DFT results

formula, space group, case, functional, remark, result
WCoAs, P4/nmm, on the lattice of MnCoAs, GGA-PBE, -, DOS within ~0.2 eV of EF 0.792 states/eV per atom; spin polarisation of the electronic states near the Fermi level 8.20 %; highest spin moment of any atom 0.284 Bohr magnetons
MgLi, Pm-3m, at the lattice parameters of MgAg, GGA-PBE, -, DOS within ~0.2 eV of EF 0.401 states/eV per atom; Fermi-surface average of vF 9.255 10⁵ m/s; G_Hill 20.63 GPa; modulus of elasticity (Hill average) 51.80 GPa; C11 48.77 GPa; C12 28.56 GPa
HfFe2C, Fm-3m, -, GGA-PBE, doubtful, DOS within ~0.2 eV of EF 0.095 states/eV per atom
Pb2TiRuO6, Pmm2, at the lattice parameters of Ba2TiRuO6, LDA, -, DOS within ~0.2 eV of EF 0.407 states/eV per atom
Na2AuSn, F-43m, -, r²SCAN, -, DOS within ~0.2 eV of EF 0.348 states/eV per atom; Fermi-surface average of vF 7.636 10⁵ m/s
KLaRu2O6, P4/mmm, -, GGA-PBE, -, DOS within ~0.2 eV of EF 0.703 states/eV per atom
Ba2RuTaO6, P4/mmm, -, GGA-PBE, -, DOS within ~0.2 eV of EF 0.290 states/eV per atom; spin polarisation of the electronic states near the Fermi level -37.58 %; highest spin moment of any atom 0.766 Bohr magnetons
LiTi3S6, P-3m1, -, PBE+D3(BJ), -, DOS within ~0.2 eV of EF 0.360 states/eV per atom; G_Hill 39.75 GPa; modulus of elasticity (Hill average) 95.60 GPa; C11 156.5 GPa; C12 32.57 GPa; C13 15.00 GPa
MoReTe4, -, 2D form, GGA-PBE, -, DOS within ~0.2 eV of EF 0.361 states/eV per atom
BaSrZrRuO6, Pmmm, -, r²SCAN, doubtful, DOS within ~0.2 eV of EF 0.170 states/eV per atom; spin polarisation of the electronic states near the Fermi level -99.95 %; highest spin moment of any atom 1.434 Bohr magnetons
ZrVSiN, R3m, -, GGA-PBE, -, DOS within ~0.2 eV of EF 0.629 states/eV per atom; Fermi-surface average of vF 3.284 10⁵ m/s
HfVCSi, R3m, -, LDA, -, DOS within ~0.2 eV of EF 0.799 states/eV per atom; Fermi-surface average of vF 2.541 10⁵ m/s; highest spin moment of any atom 0.066 Bohr magnetons
Si4CGe3, Amm2, -, PBE+D3(BJ), -, DOS within ~0.2 eV of EF 0.122 states/eV per atom
Zr2TiNbC2Si2, Pmm2, -, GGA-PBEsol, -, DOS within ~0.2 eV of EF 0.513 states/eV per atom
NbMoSe2Te2, -, "2D form, biaxial in-plane strain ε = -3%", LDA, -, DOS within ~0.2 eV of EF 0.387 states/eV per atom
HfZrAl6, I4mm, -, GGA-PBE, -, DOS within ~0.2 eV of EF 0.281 states/eV per atom
LaZn, Pm-3m, -, PBEsol+SOC, -, DOS within ~0.2 eV of EF 1.013 states/eV per atom; Fermi-surface average of vF 4.240 10⁵ m/s
LiPdIn2, Fm-3m, -, MS2, -, DOS within ~0.2 eV of EF 0.271 states/eV per atom; Fermi-surface average of vF 10.32 10⁵ m/s
SrSbP, P4/nmm, -, LAK, "doubtful: the k-mesh, or the interpolation on it, may be too coarse", DOS within ~0.2 eV of EF 0.097 states/eV per atom
Pt2SSe3, P3m1, -, PBE+D3(BJ), doubtful, DOS within ~0.2 eV of EF 0.203 states/eV per atom
Li2Ga, P63/mmc, -, revPBE, -, DOS within ~0.2 eV of EF 0.358 states/eV per atom
T′-La2CuO4, I4/mmm, +1.5% shear strain between [100] and [001], optB88-vdW, doubtful, DOS within ~0.2 eV of EF 0.166 states/eV per atom
Li2BiPO6, P4/m, at 6 GPa, r2SCAN+rVV10, -, DOS within ~0.2 eV of EF 0.319 states/eV per atom
L12 ScGa3, Pm-3m, -, GGA-PBE, -, DOS within ~0.2 eV of EF 0.421 states/eV per atom; Fermi-surface average of vF 6.939 10⁵ m/s; G_Hill 36.71 GPa; modulus of elasticity (Hill average) 94.52 GPa; C11 127.4 GPa; C12 47.40 GPa